Calculated properties

1. ordered Sn0.5Ge0.5O2 [P21212], (010) face, thickness t = 10.2 Å: PBE CBM depth below vacuum 6.1 eV
2. HfTiO4 [P2/c], (001) surface, 7.7 Å film: PBE CBM depth below vacuum 3.8 eV
3. wurtzite InSb, (11-20) face, thickness t = 9.4 Å: HSE06 CBM depth below vacuum 3.7 eV [experimental value: InSb (zincblende, F-43m): electron affinity 4.59 eV (298 K)]
4. rhombohedral BN, 2D sheet, 3-layer slab: LDA (remark: doubtful) CBM depth below vacuum 2.1 eV [experimental value: BN (cubic, F-43m): electron affinity -0.3 eV]